{"compound": "α-cristobalite SiO2(101) with 4.9 single silanols per nm²", "system": "band of the wag of CH2 bonded to C and Zn (mixed with the rock of CH3 bonded to C; one mode per cell) at the reacting site after the step Hf-O-H* + ZnEt2 → Hf-O-ZnEt* + C2H6 (earlier: HfCl4 binds at O-H and loses Cl as HCl, then H2O replaces the grafted group's Cl with OH, releasing HCl (three times)), 1.6 nm² cell", "method": "r2SCAN+rVV10", "remark": "not checked against measurements; the product may have lower forms", "IR band intensity per simulation cell (electric field along the surface normal) [km/mol]": 0.5}
{"compound": "clean Ru(0001)", "system": "band of the rock of CH3 bonded to O (mixed with the up-and-down vibration of H bonded to three Ru; 2 modes per cell) at the reacting site before the step OMe* + H* → MeOH (earlier: MeOH dissociates at a bond to H), simulation cell of 1.0 nm²", "method": "GGA-PBEsol", "remark": "not checked against measurements", "IR band intensity per simulation cell (electric field along the surface normal) [km/mol]": 0.0}
{"compound": "Si(111), with one OH on each top Si atom", "system": "band of the torsion of OH bonded to Si (2 modes per cell) at the reacting site after the step O-H* + HfCl4 → O-HfCl3* + HCl, 1.2 nm² cell", "method": "rev-vdW-DF2", "remark": "not checked against measurements; an idealized termination; the product may have lower forms", "IR band intensity per simulation cell (electric field along the surface normal) [km/mol]": 0.1}